Simulation summary

Experiment gives La on Si a Schottky barrier for electrons of 0.4 eV (n-type) and a Schottky barrier for holes of 0.7 eV (p-type).
Task: estimate the r2SCAN with HSE06 band edges result for the Si (110)/La interface.
Answer: electron Schottky barrier 0.42 eV and hole Schottky barrier 0.70 eV

Task: estimate the r2SCAN with HSE06 band edges result for the AlSb (001)/Cr interface (remark: this method failed a lab check: a barrier's change between two contacts on one III–V crystal; this method failed a lab check: a barrier's change between two nitrides or other such compounds on Si or Ge).
Answer: electron Schottky barrier 1.07 eV and hole Schottky barrier 0.50 eV

Q: What does r2SCAN+rVV10 give for NiAl (110) on NbSi2 (0001) (C40 type)?
A: The ideal work of separation is 3.62 J/m², the work of adhesion (capped at twice the metal surface energy) is 3.62 J/m², the θ_c is 36 ° and the equilibrium interface separation d_eq is 2.09 Å.

Task: estimate the r2SCAN+rVV10 with HSE06 band edges result for the AuZn (110) (Pm-3m)/AgGaTe2 (110) (I-42d) interface (remark: this method failed a lab check: a barrier's change between two metals on one substrate).
Answer: electron Schottky barrier 0.46 eV and hole Schottky barrier 0.59 eV

Task: estimate the r2SCAN+rVV10 result for I4/mmm NbGa3(112) on R-3m GeSb2Te4(0001) (remark: this method failed a lab check: work of separation).
Answer: ideal work of separation 0.85 J/m²

Task: estimate the r2SCAN+rVV10 result for CuAlO2 (10-10) (P6_3/mmc) grown on ZnSe (100) (F-43m).
Answer: ideal work of separation 0.53 J/m², minimum atom–atom distance between film and substrate 2.10 Å and interfacial dipole shift -0.94 eV

Q: What does r2SCAN+rVV10 give for ScGe (010) (Cmcm) grown on BaTiO3 (11-20) (R3m) (remark: this method failed a lab check: work of separation)?
A: The ideal work of separation is 1.49 J/m².

Q: What does DFT (r2SCAN) give for a Ca3Ni gate on a-HfO2 (remark: a learned potential made the glass; this method failed a lab check: effective work function on HfO₂)?
A: The Φ_m,eff is 3.264 eV.

Q: What does r2SCAN+rVV10 give for Cu (001) on GaN (10−10) (wurtzite type) (remark: this method failed its lab check)?
A: The ideal work of separation is 2.14 J/m², the work of adhesion (capped at twice the metal surface energy) is 2.14 J/m² and the θ_c is 87 °.

Q: What does DFT (r2SCAN) give for a crystalline Au3Ni gate on a-Al2O3, interfacial oxygen 4.5 nm⁻² (remark: a learned potential made the glass)?
A: The workfunction of the detached gate metal is 6.122 eV and the work of adhesion W_ad for rigid separation is 1.759 J/m².

Q: What does r2SCAN+rVV10 give for LaGaO3 (110) (Pnma) grown on WSe2 (0001) (P6_3/mmc)?
A: The ideal work of separation is 0.36 J/m², the minimum atom–atom distance between film and substrate is 3.09 Å and the interfacial dipole shift is -0.05 eV.

Task: estimate the r2SCAN+rVV10 result for SrH2 (001) (Pnma) grown on ZrSe2 (0001) (P-3m1).
Answer: ideal work of separation 0.46 J/m², minimum atom–atom distance between film and substrate 3.14 Å and interfacial dipole shift -0.71 eV

Q: What does r2SCAN+rVV10 with HSE06 band edges give for Pnma LaYO3(100) on P-4m2 AlInP2(001) [zincblende (100)]?
A: The valence-band offset (LaYO3 minus AlInP2) is -2.39 eV and the conduction-band offset (LaYO3 minus AlInP2) is 1.78 eV.

Task: estimate the r2SCAN+rVV10 with HSE06 band edges result for InSb (100) (F-43m) on a LiF (100) (Fm-3m) substrate.
Answer: valence-band offset (InSb minus LiF) 6.03 eV and conduction-band offset (InSb minus LiF) -5.73 eV

Task: estimate the r2SCAN+rVV10 result for P63/mmc Ta4AlC3(0001) on Cmcm BaPdS2(110) (remark: this method failed a lab check: work of separation).
Answer: ideal work of separation 2.74 J/m²

Task: estimate the r2SCAN with HSE06 band edges result for the AlGaN2 (000-1)/Sc3In interface (remark: this method failed its lab check).
Answer: electron Schottky barrier 0.35 eV and hole Schottky barrier 3.83 eV

Q: What does r2SCAN+rVV10 give for P63/mmc WS2(0001) on I41/amd ScVO4(101)?
A: The ideal work of separation is 0.39 J/m², the minimum atom–atom distance between film and substrate is 2.96 Å and the interfacial dipole shift is -0.16 eV.

Q: What does r2SCAN+rVV10 give for AlTi4N3 (0001) (P6_3/mmc) grown on BaZnOS (010) (Cmcm)?
A: The minimum atom–atom distance between film and substrate is 2.42 Å and the interfacial dipole shift is 1.38 eV.

Q: What does r2SCAN+rVV10 give for GaS (0001) (P6_3/mmc) grown on Sr3As4 (010) (Fdd2)?
A: The ideal work of separation is 0.32 J/m², the minimum atom–atom distance between film and substrate is 3.18 Å and the interfacial dipole shift is 0.75 eV.

Task: estimate the HSE06 with spin–orbit coupling result for the interface of AlGaAs (Al fraction 0.75) with In0.1875Ga0.8125As0.5625P0.4375 (substrate: GaAs(001)).
Answer: conduction-band offset (In0.1875Ga0.8125As0.5625P0.4375 minus Al0.75Ga0.25As) -0.176 eV, valence-band offset (Al0.75Ga0.25As minus In0.1875Ga0.8125As0.5625P0.4375) -0.262 eV, theoretical bandgap of Al0.75Ga0.25As 1.961 eV and theoretical bandgap of In0.1875Ga0.8125As0.5625P0.4375 1.522 eV

Q: What does HSE06 with spin–orbit coupling give for the interface of AlP with GaAsP (P fraction 0.875) (substrate: GaP(001))?
A: The conduction-band offset (GaAs0.125P0.875 minus AlP) is 0.603 eV, the valence-band offset (AlP minus GaAs0.125P0.875) is -0.712 eV, the theoretical bandgap of AlP is 2.204 eV and the theoretical bandgap of GaAs0.125P0.875 is 2.095 eV.

Task: estimate the r2SCAN with HSE06 band edges result for InBi on c-BN(001) (remark: this method failed its lab check).
Answer: electron Schottky barrier 4.49 eV and hole Schottky barrier 1.29 eV

Q: What does r2SCAN+rVV10 give for TiAl3 (001) (I4/mmm) grown on TiAlN2 (001) (P4/mmm) [rock salt (100)]?
A: The ideal work of separation is 2.82 J/m², the minimum atom–atom distance between film and substrate is 2.24 Å and the contact potential difference (CPD) is 2.64 eV.

Q: What does DFT (r2SCAN) give for a film of a-Ga0.9Ta0.1O1.6 on Ge (remark: a learned potential made the glass; this method failed its lab check)?
A: The insulator density is 5.437 g/cm^3 and the electronic dielectric constant of the gate insulator is 3.499.